Simulation summary

compound  space group  case  theory  density of states within about 0.2 eV of the Fermi energy [states/eV per atom]
(112̄0) LaZnAsN surface  R3m  film 4.0 angstroms in thickness  mBEEF  0.924